Simulation summary

ωB97X-D3(BJ) gives gaseous GeMe3Et⁺ (doublet, cation of: ethyltrimethylgermane) a Hirshfeld partial charge on germanium of 0.53 e, a Hirshfeld charge on each CH3 ligand of 0.03 e, a Hirshfeld charge on the ethyl group of 0.36 e, a Hirshfeld spin population on the Ge atom of 0.18, a spin population (Hirshfeld) of each Me ligand of 0.04 and a Hirshfeld spin population on the ethyl ligand of 0.71.
ωB97X-D3(BJ) gives gaseous GeCl2(py)⁺ (doublet, cation of: dichloro(pyridine)germanium) a Hirshfeld partial charge on germanium of 0.49 e, a Hirshfeld net atomic charge on each chlorine of -0.03 e, a Hirshfeld charge on the pyridine ligand of 0.57 e, a Hirshfeld spin population on the Ge atom of 0.61, a Hirshfeld Nα − Nβ for each Cl atom of 0.15 and a Hirshfeld spin population on the pyridine ligand of 0.10.